Computed values

We ran DFT (PBEsol) on Si3GeO8 (space group C2) and found that its density is 2.710 g/cm^3, its mean nearest-neighbor separation is 1.644 Å, its cell length a is 7.081 Å, its unit cell dimension b is 7.072 Å, its cell parameter along the c axis is 6.971 Å and its β angle of the conventional unit cell is 90.28 deg. When the (110) thortveitite-type cadmium pyrovanadate surface (5.5-Å-thick slab) is calculated with DFT (r2SCAN), the surface energy per unit area is 0.57 J/m². We ran DFT (PBEsol) on the (010) Zn4S3Se surface (space group Cm) (7.7-Å-thick slab) and found that its EA is 3.53 eV. We ran r²SCAN+rVV10 on a sheet of Tl2O (space group R-3m) (4 layers) and found that its mean nearest-neighbor separation is 2.523 Å, its distance between the outermost atomic planes is 22.17 Å and its average interlayer distance d is 6.380 Å. In experiments on Al2O3 (phase not stated), the electron affinity is 1.92 eV. When the (100) theta-aluminium oxide surface (11.6-Å-thick slab) is calculated with DFT (PBE), the EA is 2.65 eV. When the (11-20) InGaMgO4 surface (space group R3m) (8.4-Å-thick slab) is calculated with DFT (PBE) (remark: doubtful: it includes the strain energy of another functional's geometry), the surface energy per unit area is 1.17 J/m². We ran PBE+D3 on a neutral In interstitial in InAlN2 (space group Cm) (36-atom cell) (remark: doubtful: the moment doesn't fit the electron count, so bands are partly filled on this k-mesh) and found that its net magnetic moment of the simulation cell (spin only) is 0.505 μ_B and its largest on-site spin moment is 0.085 μ_B. When the (010) Mg2ZnSi3N6 surface (space group Cm) (9.2-Å-thick slab) is calculated with MACE-MPA-0 (machine-learned potential), the surface energy per unit area is 1.12 J/m². When the (010) surface of Li2GaAlO4 (space group C2/m) (5.8 Å film) is calculated with DFT (PBE), the mean nearest-neighbor separation is 1.866 Å, the vertical distance between the film's topmost and bottommost nuclei is 4.803 Å and the smallest interatomic separation is 1.760 Å. We ran DFT (PBEsol) on HfTiSi4 (space group F222) and found that its electronic DOS in a window of about ±0.2 eV centered on the Fermi energy is 0.344 states/eV per atom. We ran DFT-LDA on Al2AsP (space group P3m1) and found that its cell length a is 3.911 Å and its cell parameter along the c axis is 12.86 Å. We ran SCAN on Cl substituting for O in nitratine (NaNO3) (space group R-3c) (16.7% Cl) (remark: doubtful) and found that its net magnetic moment of the simulation cell (spin only) is 0.429 μ_B and its largest on-site spin moment is 0.115 μ_B. We ran GLLB-SC on CdI2-type magnesium diiodide (space group P-3m1) and found that its electron effective mass m* is 0.49 m0. When the Bi_{Se} defect (site 2 of 3) in In4Se3S (space group P3m1) (Bi doping level: 8.33%) is calculated with HSE03, the theoretical largest gap near E_F is 0.559 eV and the theoretical electronic gap between occupied and empty levels is 0.000 eV. Experimentally, SnO2 (P42/mnm) has an ionisation energy of 7.9 eV (valence band maximum relative to vacuum). When the (001) surface of rutile SnO2 (space group P42/mnm) (9.7 Å film) is calculated with revPBE+D3(BJ), the E_vac − E_VBM is 6.33 eV. When In3AlPSb3 (space group Amm2) is calculated with DFT (r2SCAN), the cell volume per atom is 31.2 Å3/atom.